Simulation summary

Compound, Space group, Method, Result
Na6MgZr3Si2O8(PO4)4, P1, r²SCAN+rVV10, mass density 3.23 g/cm3; signed distance to the hull of all other phases (positive above) 37 meV atom⁻¹; cohesive energy E_c 5.85 eV/atom
D03 LaMg3, -, r2SCAN meta-GGA, mass density 3.35 g/cm3; signed distance to the hull of all other phases (positive above) -23 meV atom⁻¹; cohesive energy E_c 2.42 eV/atom; density of states at the Fermi level 0.47 per eV per atom